The O atom (of those within 4 Å) whose 1s level changes most at an O vacancy holding two H (charge 0) in indium gallium oxide (amorphous, 1 In per 2 Ga) was studied in LAK ΔSCF on r2SCAN geometries (remark: not checked against measurements; a learned potential made the glass; some sites include a lasting rearrangement of the glass), where its average O 1s chemical shift from the mean oxygen binding energy in the defect-free film (8 sites) equals -0.26 eV, its ΔBE(O 1s) relative to the O mean in the defect-free film (min of 8 sites) equals -0.99 eV, its ΔBE(O 1s) relative to the O mean in the defect-free film (max of 8 sites) equals 0.58 eV and its O 1s ΔBE spread (1σ over 8 sites) equals 0.48 eV. Within HSE06 ΔSCF on r2SCAN geometries, an O atom (neighbours Ga at 1.84 Å (which has 4 O), Ga at 1.86 Å (4 O), Ga at 2.00 Å (4 O); 3.69 Å from the defect) at interstitial H (charge -1; as H on metal; nearest metals Ga at 1.7 Å, Zn at 1.8 Å, Ga at 2.7 Å, Ga at 3.1 Å and In at 3.2 Å) in amorphous mixed oxide of indium, gallium and zinc in the atomic proportions 2:3:1 (remark: not checked against measurements; a learned potential made the glass; usually not the lowest form at this charge; without the cell's charged background, about 0.2 eV higher per unit of positive charge) is found to have an oxygen 1s core-level binding energy minus its mean value in the film without defects of 0.58 eV. The (Ti_Ga–O_i) defect complex in monoclinic Ga2O3 (charge -1, on the Ga site with 6 O at 1.94 to 2.07 Å, atom: O with 1 Ti at 1.91 Å, 2 Ga at 1.93 Å and 4 O at 2.22 to 2.48 Å, part of the defect) was studied in PBEsol ΔSCF on r2SCAN geometries (remark: such values missed their lab check), where its O 1s binding energy minus its site-averaged value in the defect-free lattice equals -1.91 eV. Within r2SCAN ΔSCF, an O atom (of a hydroxyl; neighbours Ga at 1.92 Å (which has 5 O), Ga at 1.94 Å (4 O); H at 0.988 Å; 0.99 Å from the defect) at an O vacancy holding two H (charge +2; as one H on metal and a hydroxyl; the missing O was bonded to 3 Ga; nearest metals Ga at 1.9 Å, Ga at 2.0 Å, Ga at 2.1 Å, Zn at 3.0 Å and Ga at 3.1 Å) in gallium zinc oxide (amorphous, 5 Ga per 1 Zn) (remark: a learned potential made the glass; without the cell's charged background, about 0.2 eV higher per unit of positive charge) is found to have an oxygen 1s core-level binding energy minus its mean value in the film without defects of 1.17 eV. An added O atom (bonded to 3 W at 1.99 to 2.13 Å; 1.2 Å outside the electrode's outer plane) at interstitial O (1.2 Å outside the electrode's outer plane) in a stack of W(110)–amorphous SiO2–W(110) junction with O added at an areal density of 1.8 nm⁻² was studied in PBEsol ΔSCF on r2SCAN geometries (remark: atoms' shifts narrowly missed their lab check; one small model of the interface; the stack has a lower, rebuilt form; the shift's zero is unsure by a few tenths of an eV), where its O 1s BE shift (reference: mean peak position in defect-free amorphous SiO2, 3–5.5 Å from the metal) equals -1.93 eV, its O 1s core-level shift in the initial-state approximation, referenced to the average over sites 3–5.5 Å from the metal in defect-free a-SiO2 equals 0.36 eV and its final-state term of ΔE_B(O 1s) relative to the mean E_B at 3–5.5 Å from the metal in defect-free amorphous SiO2 equals -2.29 eV. Within PBEsol ΔSCF on HSE06 geometries, an O atom (bonded to 2 Zr at 2.05 to 2.15 Å and 1 Hf at 2.21 Å; 1.5 Å from the defect's centre; 3.2 Å into the amorphous Hf0.5Zr0.5O2 from the interface) at an O vacancy (charge +2; 2.7 Å into the amorphous Hf0.5Zr0.5O2 from the interface) in a stack of amorphous Hf0.5Zr0.5O2 on amorphous SiO2 (remark: atoms' shifts narrowly missed their lab check; one small model of the interface; includes a wider rearrangement of the stack; atoms move off their sites) is found to have an O 1s BE shift vs. the same atom without the defect of 0.39 eV, an initial-state term of ΔE_B(O 1s) relative to the same atom in the defect-free model of 0.49 eV and a final-state term of ΔE_B(O 1s) relative to the same atom in the defect-free model of -0.10 eV. Within HSE06 ΔSCF on r2SCAN geometries, In on Hf's site next to interstitial Cu in monoclinic HfO2 (P21/c) (charge +2, atom: O with 1 Cu at 1.82 Å, 2 Hf at 2.15 to 2.22 Å and 1 In at 2.27 Å, 1.8 Å from the defect) (remark: such values missed their lab check) is found to have an oxygen 1s core-electron binding energy minus its value at the same site in the defect-free lattice of 1.24 eV and an O 1s binding energy minus its site-averaged value in the defect-free lattice of 0.98 eV. An O atom (neighbours In at 2.10 Å (which has 6 O), In at 2.14 Å (5 O), In at 2.15 Å (6 O); 2.86 Å from the defect) at interstitial H (charge -1; as H on metal; nearest metals Zn at 1.6 Å, In at 1.9 Å, Zn at 2.2 Å, In at 3.2 Å and In at 3.2 Å) in indium zinc oxide (amorphous, 1 In per 1 Zn) was studied in r2SCAN ΔSCF (remark: not checked against measurements; a learned potential made the glass; usually not the lowest form at this charge; without the cell's charged background, about 0.2 eV higher per unit of positive charge), where its oxygen 1s core-level binding energy minus its mean value in the film without defects equals -0.40 eV. An O atom (bonded to 1 Ga at 1.97 Å and 2 Hf at 2.09 to 2.16 Å; 2.5 Å from the defect's centre; 0.6 Å into the amorphous HfO2 from the interface) at an O vacancy (charge 0; 0.5 Å into the amorphous In3GaZn2O8 from the interface) in a stack of amorphous In3GaZn2O8 capped with amorphous HfO2 was studied in PBEsol ΔSCF on HSE06 geometries (remark: atoms' shifts narrowly missed their lab check; one small model of the interface), where its O 1s BE shift vs. the same atom without the defect equals -0.17 eV, its initial-state term of ΔE_B(O 1s) relative to the same atom in the defect-free model equals 0.08 eV and its final-state term of ΔE_B(O 1s) relative to the same atom in the defect-free model equals -0.25 eV. Within HSE06 ΔSCF, an O atom (bonded to 1 H at 0.98 Å, 1 Ga at 1.85 Å and 1 Zn at 2.00 Å; bonded to the added H; 1.6 Å into the amorphous InGa3Zn2O8 from the interface) at a Ga vacancy with added H (charge 0; 1.5 Å into the amorphous InGa3Zn2O8 from the interface) in a stack of amorphous InGa3Zn2O8 capped with amorphous Al2O3 (remark: atoms' shifts narrowly missed their lab check; one small model of the interface; includes a wider rearrangement of the stack; atoms move off their sites) is found to have an O 1s XPS peak shift toward higher binding energy from the average position inside the amorphous InGa3Zn2O8 before the defect is introduced of 1.82 eV. Within r2SCAN ΔSCF on r2SCAN+rVV10 geometries, an O atom (in O3Ru; bonded to Ru, and to Si of the surface) of reacted RuO4 (split into O2Ru (on Ge and Si), O (on Ge and Si) and O (on Si)) on Cl-terminated Si0.5Ge0.5(100)-(2×1) (one Cl per dimer atom) (surface coverage 0.82 nm⁻²) (remark: not checked against measurements; one random arrangement of the alloy; other products may be lower) is found to have a ΔBE(O 1s) vs. O bonded to Ru in RuO4(g) of -3.13 eV, an initial-state component of the O 1s binding energy shift with respect to O bound to Ru in gaseous RuO4 of -1.50 eV and a final-state relaxation contribution to the O 1s chemical shift from oxygen bonded to ruthenium in the free RuO4 molecule of -1.63 eV. Within HSE06 ΔSCF on r2SCAN geometries, an O atom (of a hydroxyl; neighbours In at 2.06 Å (which has 6 O), In at 2.12 Å (6 O); H at 0.999 Å; 1.0 Å from the defect) at interstitial H (charge -1; as a hydroxyl; nearest metals Zn at 2.6 Å, In at 2.6 Å, In at 2.9 Å, In at 2.9 Å and In at 3.0 Å) in amorphous mixed oxide of indium, gallium and zinc in the atomic proportions 2:1:2 (remark: a learned potential made the glass; it may ionize in a larger cell; metals trap two of the electrons, and in HSE06 such forms are almost never as stable as charge +1; without the cell's charged background, about 0.2 eV higher per unit of positive charge) is found to have an oxygen 1s core-level binding energy minus its mean value in the film without defects of 0.09 eV. An O atom (in CO; bonded to C) of reacted Mo(CO)6 (split into C5MoO5 (on N and Si) and CO (on N and Si)) on beta-Si3N4 (0001) (clean surface) (surface coverage 0.67 nm⁻²) was studied in r2SCAN ΔSCF on r2SCAN+rVV10 geometries (remark: not checked against measurements; the surface is metastable, as it has a lower form; other products may be lower; less sure, as electrons probably drifted into a level that the hole pulls down), where its shift in O 1s binding energy from O bonded to C in gaseous hexacarbonylmolybdenum equals -3.13 eV and its final-state (screening) part of the O 1s shift (relative to O bonded to C in gaseous hexacarbonylmolybdenum) equals -1.10 eV. An O atom (bonded to 2 Al at 1.85 to 1.94 Å, 1 Hf at 2.29 Å and 1 Zr at 2.34 Å; 2.4 Å from the defect's centre; 0.3 Å into the amorphous Al2O3 from the interface) at an O vacancy (charge 0; at the interface) in a stack of orthorhombic Hf0.5Zr0.5O2(100) on amorphous Al2O3 was studied in r2SCAN ΔSCF on HSE06 geometries (remark: atoms' shifts narrowly missed their lab check; one small model of the interface; the alloy is an ordered stand-in; includes this model's interface dipole), where its O 1s core-level binding energy shift, referenced to the mean line inside orthorhombic Hf0.5Zr0.5O2 without the defect equals 0.28 eV. An O atom (bonded to H and C, and to Zn of the surface; donating an H bond to O) of intact adsorbed HCOOH on (0001) face of wurtzite-structure ZnO after hydroxylation, carrying 5.6 OH bridges per nm² (surface coverage 0.92 nm⁻²) was studied in HSE06 ΔSCF on r2SCAN+rVV10 geometries (remark: not checked against measurements; the slab has an unscreened polarization field; at best metastable, as a reacted form is lower; a bond of the surface opens), where its O 1s binding energy shift relative to O bonded to H and C in gas-phase HCOOH equals -4.95 eV. The (Mo_In–Zn_In) defect complex in bixbyite In2O3 (Ia-3) (charge +2, on the In site with 6 O at 2.13 to 2.23 Å, atom: O with 1 Mo at 1.81 Å and 2 In at 2.38 Å, 1.8 Å from the defect) was studied in HSE06 ΔSCF on r2SCAN geometries (remark: such values missed their lab check), where its O 1s core-level binding energy shift from the defect-free crystal equals 1.65 eV. An O atom (neighbours In at 2.06 Å (which has 6 O), In at 2.09 Å (6 O), In at 2.12 Å (6 O); 3.69 Å from the defect) at an O vacancy holding one H (charge -1; as H on metal; the missing O was bonded to 2 In and 2 Zn; nearest metals Zn at 2.1 Å, Zn at 2.2 Å, In at 2.5 Å, In at 2.5 Å and In at 3.2 Å) in indium zinc oxide (amorphous, 2 In per 1 Zn) was studied in HSE06 ΔSCF on r2SCAN geometries (remark: not checked against measurements; a learned potential made the glass; the structure isn't a minimum in HSE06; it may ionize in a larger cell; metals trap two of the electrons, and in HSE06 such forms are almost never as stable as charge +1; includes a lasting rearrangement of the glass; without the cell's charged background, about 0.2 eV higher per unit of positive charge), where its oxygen 1s core-level binding energy minus its mean value in the film without defects equals -0.30 eV. An O atom (bonded to 3 Al at 1.70 to 1.95 Å; 3.8 Å from the defect's centre; 2.8 Å into the amorphous Al2O3 from the interface) at interstitial H (charge -1; 0.9 Å into the Si from the interface) in a stack of Al2O3/Si(001) was studied in r2SCAN ΔSCF on HSE06 geometries (remark: atoms' shifts narrowly missed their lab check; one small model of the interface), where its O 1s BE shift vs. the same atom without the defect equals 1.00 eV. An O atom (bonded to C; accepting an H bond from O) of intact adsorbed RuCpEt(CO)2 on hydroxylated (-111) surface of monoclinic ZrO2 with 4.5 bridging OH groups per nm² (surface coverage 0.75 nm⁻²) was studied in r2SCAN ΔSCF on r2SCAN+rVV10 geometries (remark: not checked against measurements), where its core-level O 1s binding-energy shift (relative to O bonded to C in gaseous RuCpEt(CO)2) equals -0.27 eV, its initial-state part of the O 1s shift (relative to O bonded to C in gaseous RuCpEt(CO)2) equals 0.83 eV and its final-state (screening) part of the O 1s shift (relative to O bonded to C in gaseous RuCpEt(CO)2) equals -1.10 eV. Within HSE06 ΔSCF on r2SCAN geometries, the O atom (of those within 4 Å) whose 1s level changes most at an O vacancy (charge +2) in amorphous InGaZnO4 (cooled at 3 K/ps) (remark: not checked against measurements; a learned potential made the glass; without the cell's charged background, about 0.2 eV higher per unit of positive charge; some sites aren't minima in HSE06; some sites include a lasting rearrangement of the glass) is found to have an average O 1s chemical shift from the mean oxygen binding energy in the defect-free film (38 sites) of 0.34 eV, a ΔBE(O 1s) relative to the O mean in the defect-free film (min of 38 sites) of -0.42 eV, a ΔBE(O 1s) relative to the O mean in the defect-free film (max of 38 sites) of 1.30 eV, an average O 1s binding energy of the 4 sites bonded to 2 In and 2 Ga minus the average for O in the defect-free film of 0.38 eV, a mean O 1s core-level binding-energy shift over the 5 sites bonded to 2 In, 1 Ga and 1 Zn (relative to the O mean in the defect-free film) of 0.36 eV and a mean O 1s core-level binding-energy shift over the 3 sites bonded to 3 In (relative to the O mean in the defect-free film) of -0.02 eV. Within PBEsol ΔSCF on r2SCAN+rVV10 geometries, a surface O atom (bonded to Si, and to Zr of the adsorbate; 0.2 Å below the adsorbate-free surface's top heavy atom) beside the adsorbed product of the step O-Zr(C5H5)(NMe2)2* + O3 → O-Zr(C5H5)(NMe2)(NMeCH2-OOOH)* (earlier: ZrCp(NMe2)3 binds at O-H and loses NMe2 as HNMe2) on α-cristobalite SiO2(101) with 4.9 single silanols per nm² (coverage 0.61 per nm²) (remark: its lab check passed, but had no case like this; the product may have lower forms) is found to have an O 1s core-level shift with respect to the substrate line of -1.41 eV. Within r2SCAN ΔSCF, Zn on Al's site in rhombohedral LaAlO3 (R-3c) (charge -1, atom: O with 1 Al at 1.83 Å, 1 Zn at 2.03 Å and 4 La at 2.44 to 2.90 Å, 2.0 Å from the defect) (remark: such values missed their lab check) is found to have an O 1s core-level binding energy shift from the defect-free crystal of -0.48 eV, an O 1s initial-state CLS vs. defect-free bulk of -0.32 eV and a final-state contribution to the O 1s core-level shift relative to the perfect crystal of -0.16 eV. An O atom (bonded to 3 Si at 1.82 to 1.84 Å; 0.3 Å from the defect's centre; 2.5 Å into the 4H-SiC from the interface) at a C vacancy (charge +1; spin moment 1 μB; 2.2 Å into the 4H-SiC from the interface) in a stack of SiO2/4H-SiC(11-20) was studied in r2SCAN ΔSCF on HSE06 geometries (remark: atoms' shifts narrowly missed their lab check; one small model of the interface; the mean of any spin-split line; atoms move off their sites; includes this model's interface dipole), where its O 1s XPS peak shift toward higher binding energy from the average position inside the amorphous SiO2 before the defect is introduced equals 1.27 eV. Within LAK ΔSCF on r2SCAN geometries, an O atom (neighbours Ga at 1.93 Å (which has 3 O), Ga at 1.97 Å (4 O), Zn at 2.10 Å (5 O), In at 2.27 Å (5 O); 2.87 Å from the defect) at an O vacancy (charge 0; the missing O was bonded to 2 Ga and 1 Zn; nearest metals Ga at 1.5 Å, Ga at 1.5 Å, Zn at 2.0 Å, Ga at 2.9 Å and Zn at 3.5 Å) in amorphous mixed oxide of indium, gallium and zinc in the atomic proportions 1:3:2 (remark: not checked against measurements; a learned potential made the glass) is found to have an oxygen 1s core-level binding energy minus its mean value in the film without defects of 0.27 eV.